First-principles data

## bulk HfF4 in C2/c, etch reaction HfF4(s) + 2 THF(g) → HfF4(THF)2(g)
r²SCAN+rVV10 results
overall reaction energy per atom removed: 0.65 eV

## α-cristobalite SiO2(101) with 4.9 single silanols per nm², etch step (*O)SiF3 + HCOOH(g) → *OH + SiF3(OCHO)(g) (HCOOH breaking the last Si-O back bond; once the site has reacted with 2 HF), 1.63 nm² cell
rev-vdW-DF2//r²SCAN+rVV10 results
remark: r2SCAN+rVV10 missed its lab check on barriers; a higher saddle may lie on the way; the saddle covers only a later part of the step; the saddle covers only part of the step; the saddle may be that of another motion
transition-state energy relative to the adsorbed products: 0.49 eV

## Zn atom inserted into amorphous La2Si2O7, +2 charge state, Fermi level at the middle of the gap, averaged over supercells using the most stable site in each
DD-PBE0 on r²SCAN geometries results
remark: not checked against measurements; a learned potential made the glass
solution energy relative to an isolated Zn atom: -2.25 eV

## Ti at the Co site of the Σ9 (221) symmetric tilt grain boundary about [1-10] in fluorite CoSi2, GB solute coverage = 0.79 atoms nm⁻²
RPBE results
remark: not checked against measurements
E_seg at the most stable site vs. the same site type in bulk CoSi2 (negative if bound): -1.96 eV

## La- and H-doped o-Hf0.5Zr0.5O2 (Pca2₁), La on 6.25% of cation sites and H on 3.12% of anion sites, σ = 0, single SQS configuration, Hf15Zr15La2O62H2
PBEsol results
remark: not checked against measurements
mean optical dielectric constant: 5.33

## amorphous ternary oxide containing gallium and zinc in a mole ratio of 1 to 5, Zn atom (with a share of the trapped electrons; neighbours O at 1.96, 1.99 and 2.08 Å; nearest metal Zn at 2.48 Å; 1.87 Å from the defect) at an O vacancy (charge 0; the missing O was bonded to 4 Zn; nearest metals Zn at 1.5 Å, Zn at 1.5 Å, Zn at 1.9 Å, Zn at 2.4 Å and Zn at 3.4 Å)
LAK on r²SCAN geometries results
remark: such values missed their lab check; a learned potential made the glass
C_Q(⁶⁷Zn): 18.5 MHz
η (EFG): 0.34

## initially clean buckled-dimer Si(100)-p(2×2) with 13.5 F atoms added per nm², one impact of a neutral 25 eV Kr atom, normal impact, in-plane distance from the aim point 0.72 Å for F (height 1.0 Å) and 1.81 Å for Si (depth 0.2 Å), sample at 0 K, depths referenced to the topmost host atom, negative outward
r²SCAN molecular dynamics results
remark: the total energy wasn't well conserved; one trajectory, not a mean
substrate kinetic energy E_k at 1.3 fs: 0.00 eV
substrate kinetic energy E_k at 9.8 fs: 0.00 eV
substrate kinetic energy E_k at 18.5 fs: 0.07 eV
substrate kinetic energy E_k at 27.7 fs: 2.09 eV
substrate kinetic energy E_k at 29.8 fs: 3.23 eV
substrate kinetic energy E_k at 40.2 fs: 10.41 eV

## Ta in P42/mnm, interstitial C, most stable site, C next to 7 Ta, C taken from diamond
r²SCAN+rVV10 on rescaled r²SCAN geometries results
remark: the same calculation in r2SCAN missed its lab check on heats of solution
solution energy without ZPE correction: -0.87 eV

## ligand-exchange pathway from Co(CH2CHCH2)(CO)3 + TiCl4 to CoCl(CO)3 + Ti(CH2CHCH2)Cl3 in the gas phase
ωB97X-D3(BJ) results
TS entropy for step 2 of 2 at 298 K and 1 bar relative to the separated reactants, triplet path: -149.7 J/(mol K)
zero-point energy contribution to the TS enthalpy, step 2 of 2, triplet path, relative to isolated reactants: -7.1 kJ mol⁻¹

## reactant complex of the gas-phase protolysis Pt(CH3O)(CH3)(cod) + CH3OH → Pt(CH3O)2(cod) + CH4, singlet; cod: 1,5-cyclooctadiene
PBE0-D3(BJ)//ωB97X-D3(BJ) results
remark: not checked against measurements
relative enthalpy at 298 K (vs. separated reactants): -42.1 kJ mol⁻¹

## the reaction Rh(cod)(Cp)* → Rh(cyclo[CH2CH2CHCHCH2CHCHCH])(Cp)* + H* on Rh(100), cod: 1,5-cyclooctadiene
r²SCAN+rVV10//rev-vdW-DF2 results
remark: this method puts whole depositions too far uphill; an adsorbate's ring lies on the surface, and has nearly left its metal
reaction energy at infinite separation of the adsorbed species: -2.11 eV

## Ge(100)-(2×1), with one Cl on each dimer atom, etch step Br(g) → Br (on the site's own Ge), with none of the surface's bonds parted (the first reaction of Br• near the Ge-Ge dimer bond of (*Ge)2(*GeCl)GeCl), 1.28 nm² cell
r²SCAN+rVV10 results
remark: its electronic state is in doubt; without the halogen atom's spin-orbit coupling
ZPE correction to the reaction energy (separated reactants → product): 0.01 eV

## an S vacancy with added 2 F near the interface of amorphous HfO2 on monolayer WS2, 1.5 Å into the monolayer WS2 from interface 1
HSE06+D3(BJ) results
remark: one site in one model; includes a wider rearrangement of the stack; involves a charge at which the stack's own anions bond to each other; this method missed its lab check
E(+2/0) − E_v, 1L-WS2: 0.35 eV

## Co(CO)4 on Al/Co-terminated CoAl(110) in the presence of preadsorbed CO (4.4 × 10¹⁴ cm⁻²), A = 0.91 nm²
rev-vdW-DF2 results
remark: an adsorbed state may be short-lived; it may split as it lands
net charge of the adsorbed species by Bader analysis: -1.30 e
work-function difference between the surface with and without the adsorbate: 0.29 eV
upper end of the adsorbate's harmonic vibrational spectrum: 2041 cm⁻¹

## amorphous In-Ga-Zn oxide (In:Ga:Zn = 1:1:2), H atom (neighbours Zn at 1.73 Å (which has 3 O), In at 1.97 Å (5 O); nearest O at 2.64 and 2.91 Å) at interstitial H (charge -1; as H on metal; nearest metals Zn at 1.7 Å, In at 2.0 Å, In at 2.8 Å, Zn at 3.1 Å and Ga at 3.4 Å)
r2SCAN results
remark: such values missed their lab check, which had only other elements; a learned potential made the glass; usually not the lowest form at this charge
electric quadrupole coupling constant C_Q of the ²H nucleus: 0.060 MHz
η (EFG): 0.18

## amorphous InGaZnO4 with 6.9 OH groups/nm², Sn atom (in C5H14NOSn; bonded to O, C and N, and to 2 O of the surface) of the adsorbed product of the step O-Sn(iPr)(NMe2)2* + H2O → O-Sn(iPr)(NMe2)(OH)* + HNMe2 (earlier: Sn(iPr)(NMe2)3 binds at O-H and loses NMe2 as HNMe2), adsorbed at a surface density of 0.86 × 10¹⁴ per cm²
PBEsol ΔSCF on r²SCAN+rVV10 geometries results
remark: not checked against measurements; one small patch, and a learned potential made the glass; the surface is metastable, as it has a lower form; the product may have lower forms
core-level Sn 3d5/2 binding-energy shift (relative to Sn bonded to 3 N and C in gaseous Sn(iPr)(NMe2)3): -0.22 eV

## amorphous mixed oxide of indium, gallium and zinc in the atomic proportions 3:2:1, Zn atom (bonded to 4 O at 1.90 to 2.12 Å), undefected host, quenched structure no. 4
r²SCAN with semicore states results
remark: such values missed their lab check; a learned potential made the glass
C_Q(⁶⁷Zn): 27.5 MHz

## wurtzite ZnO(10-10) fluorinated to 11.9 F/nm², surface Zn atom (bonded to 3 F and O, and to Cl of the adsorbate; 1.3 Å below the adsorbate-free surface's top heavy atom) beside reacted AlMe2Cl (split into C2H6Al (on F, O and Zn) and Cl (on Zn)), adsorbed at a surface density of 0.75 × 10¹⁴ per cm²
r²SCAN ΔSCF on r²SCAN+rVV10 geometries results
remark: its lab check passed, but had no case like this; the surface is metastable, as it has a lower form; other products may be lower
Zn 2p3/2 BE shift from the substrate signal: 0.58 eV
initial-state contribution to the Zn 2p3/2 core-level shift relative to the substrate peak: -0.12 eV
Zn 2p3/2 final-state shift vs. the substrate line: 0.70 eV

## H2O2-mediated oxidation of the SiGe model compound Ge(SiH3)2(OH)–H at the Ge–H bond in water, 3 more waters included explicitly, 1 mol dm⁻³ etchant, oxidation proceeds stepwise
ωB97M-V/C-PCM//B3LYP-D4 results
remark: this method missed its lab check; probably too high, as this functional overestimates saddles with a long O-O bond; ωB97M-V's barriers for Ge and SiGe are far above those from measured etch rates
effective activation Gibbs energy at 25 °C (maximum rise above the lowest preceding minimum, reactants included): 155.0 kJ mol⁻¹
log10 of the Eyring rate constant per bond (s⁻¹) at 25 °C and 1 M etchant: -14.4

## O interface diffusion at the Ir(111) ∥ α-Al2O3(0001) CSL interface (Al-terminated), domain-matched at 3:1 surface unit cells, 30° twist, Al2O3 carrying strains of -1.1% and -1.1%
PBEsol results
remark: the same calculation in r2SCAN missed its lab check; an idealized interface; the cell's two interfaces act on each other across the thin layer
activation energy for diffusion along [-101] (including any defect formation energy): 1.12 eV
activation energy for diffusion along [1-21] (including any defect formation energy): 1.12 eV
activation energy difference relative to bulk diffusion, along the easiest direction: -1.53 eV
lowest grain-boundary diffusion activation energy relative to bulk, including the segregation energy: -3.39 eV

## reaction Co(tmeda)Cl* → CoCl* + tmeda* on Co/Si-terminated CoSi(100) precovered with 15.4 Si per nm², 1.56 nm² cell, tmeda: tetramethylethylenediamine
r²SCAN+rVV10//rev-vdW-DF2 results
remark: the same calculation in rev-vdW-DF2 missed its lab check on clean surfaces' barriers; the saddle has no imaginary mode on a rigid slab; the surface itself rearranges; the layer is metastable; a lower path, on which other bonds change too, may exist; the clean surface was searched harder than the layer; DFT didn't follow the whole path; the saddle is mainly another motion than the bond's breaking; the slab's lower magnetic state isn't used; it binds differently on the clean surface; the clean surface's cell may differ in width
ΔE_TS relative to the clean surface (gas-phase reference for both): 1.19 eV

## amorphous Ga-Zn oxide (Ga:Zn = 5:1), O atom (bonded to 3 Ga; 3.78 Å from the defect) at an O vacancy (charge +2; the missing O was bonded to 2 Ga and 1 Zn; nearest metals Ga at 2.0 Å, Ga at 2.1 Å, Zn at 2.5 Å, Ga at 3.6 Å and Zn at 3.7 Å)
HSE06 on r²SCAN geometries results
remark: such values missed their lab check; a learned potential made the glass
electric quadrupole coupling constant C_Q of the O-17 nucleus: 6.10 MHz

## Si0.5Ge0.5(100), with OH on each dimer's Si and H on its Ge, on alternate sides of the row, etch step (*GeH)(*Si)2Si(OH) + HF(g) + HF(g) → (*GeH)(*Si)2SiF + HF(g) + H2O(g) (HF replacing OH, with a second HF as the proton's relay), at the Si that starts bonded to O at 1.66, Si at 2.35, Si at 2.36 and Ge at 2.47 Å, whose 1.66 Å bond breaks, 1.22 nm² cell
r²SCAN+rVV10 results
remark: one random arrangement of the alloy
Si-F distance at the transition state (a bond that the reaction forms): 2.16 Å
F-H distance at the transition state (a bond that the reaction forms): 1.12 Å
O-H distance at the transition state (a bond that the reaction forms): 1.04 Å
transition-state F-H bond length, shorter of the two bonds broken: 1.16 Å
transition-state F-H bond length, longer of the two bonds broken: 1.47 Å
silicon–oxygen separation in the transition state for the bond that breaks: 1.86 Å

## ordered Hf0.5Zr0.5O2 in Pc, No. 7, nearest-neighbor Al_{Hf}–C_{O} pair, polar orthorhombic phase, Hf and Zr in alternate (001) planes, charge 0, spin 1/2, on the O site with 2 Hf and 1 Zr at a mean 2.11 Å, about C1 symmetry, nucleus: Al with 3 O at 1.77 to 1.85 Å and 1 C at 1.93 Å, part of the defect, 1.93 Å from the atom with the most spin
r²SCAN on HSE06 geometries results
remark: the isotropic part lacks core polarization
²⁷Al isotropic hyperfine coupling constant: -52.7 MHz
²⁷Al anisotropic hyperfine constant b (A∥ = a + 2b): 1.87 MHz